Computed values

- RuPt (Pmma): PET-OMat-S (machine-learned potential) volume 14.7 Å³/atom
- ScSiSe3 (P-31m), lattice fixed to that of ScSiTe3: rVV10 elastic stiffness coefficient c11 55.39 GPa, elastic stiffness coefficient c12 7.30 GPa, elastic stiffness coefficient c13 -4.08 GPa, elastic stiffness coefficient c33 -0.84 GPa, elastic stiffness coefficient c44 3.32 GPa
- Mn3P (I-4), uniaxial [001] strain of -1.6%: HSE06 magnetization M 1.62 μB/atom
- 1T-titanium(IV) telluride (P-3m1): HSE06+D3(BJ) (remark: doubtful: it includes the strain energy of another functional's geometry) heat of formation -0.80 eV/atom; vs experiment: formation enthalpy = -50.9 kcal/mol, or -0.736 eV/atom
- Cs2CaCu2S4 (C2/m): PBEsol Debye temperature from elastic wave velocities 233.5 K
- LaY2RhPd2Si3 (Amm2): LDA calculated bandgap 0.00 eV
- CuZr (Pm-3m): PBEsol unit cell dimension a 3.227 Å, density 7.650 g/cm3, nearest-neighbor distance averaged over all atoms 2.794 Å, min. Cu–1NN distance 2.794 Å, longest Cu–neighbour distance in the first coordination sphere 2.794 Å; vs experiment: a = 3.262 Å (CsCl type); CuZr (amorphous): density = 7.3 g/cm³ (melt-spun metallic glass ribbon)
- C4F6 (R-3m), at 3 GPa: HSE06+D3 (remark: doubtful) hole effective mass mh* harmonically averaged over directions 5.487 m0
- WTlCl6 (F-43m): r²SCAN average DOS within approximately ±0.2 eV of the Fermi level 1.107 states/eV per atom
- C15H26O3S (P1), at 1 GPa: GW (G0W0@HSE06) (remark: doubtful: the cell may not be fully relaxed) calculated bandgap 7.39 eV
- IrSi4O10 (P4/ncc): rVV10 softest optical mode frequency at q = 0 (negative if unstable) -44.54 cm⁻¹
- ordered WSe0.5Te1.5 (Pm), (001) in-plane biaxial strain of +2.25%, no out-of-plane cell relaxation: mBEEF average DOS within approximately ±0.2 eV of the Fermi level 0.177 states/eV per atom
- CsRb2I3Br6 (C2/m): PBEsol+D3(BJ) volume 33.8 Å³/atom
- Li8SnPbO8 (Amm2): GW (G0W0@HSE06) calculated bandgap 4.72 eV
- Ni5Co2Sn (I4/mmm): MS-B86bl (remark: doubtful: it includes the strain energy of another functional's geometry) heat of formation -0.07 eV/atom
- antimony(III) sulfide, 2D sheet: PBEsol (remark: doubtful: the cells may differ in a second way, such as a distortion that only some of them made, so their differences needn't come from the stated change) calculated Eg^dir 1.410 eV
- RhPdNi2Ge2 (P4mm), uniaxial [100] strain of +1.5%: OFR2 average DOS within approximately ±0.2 eV of the Fermi level 0.407 states/eV per atom
- platinum monosilicide (Pnma), lattice fixed to that of PuSi: r2SCAN-L average DOS within approximately ±0.4 eV of the Fermi level 0.435 states/eV per atom
- A15 Ta3Au (Pm-3n), uniaxial [110] strain of -2.4%: TASK calculated bandgap 0.00 eV; vs experiment: unstrained Ta3Au (A15, Pm-3n): band gap = 0 eV (a metal, no gap)
- SnNbMo2S8 (P-6m2): rev-vdW-DF2 calculated bandgap 0.00 eV
- LiNbO3-type magnesium metatitanate, uniaxial [1-100] strain of +1.5%: HSE06 unit cell dimension a 5.110 Å, length of lattice vector c 13.66 Å, density 3.916 g/cm3, nearest-neighbor distance averaged over all atoms 1.882 Å, min. Mg–1NN distance 2.042 Å, longest Mg–neighbour distance in the first coordination sphere 2.159 Å; vs experiment: MgTiO3 (LiNbO3-type, R3c): a = 5.077, c = 13.716 Å (quenched from 21 GPa and 1600 °C, measured at ambient pressure, powder X-ray diffraction); unstrained MgTiO3 (R-3): density = 3.89 g/cm³
- W3Si4 (I4/mmm): MN12-L average DOS within approximately ±0.2 eV of the Fermi level 0.175 states/eV per atom
- BaPtS3 (P63/mmc): PET-OMat-S (machine-learned potential) heat of formation -0.98 eV/atom
- NbAlMo6 (P4/mmm), +3% biaxial strain in the (001) plane: PET-OMat-S (machine-learned potential) E_strain 25.53 meV per atom, direction-averaged in-plane stress σip (positive for tension) 8.362 GPa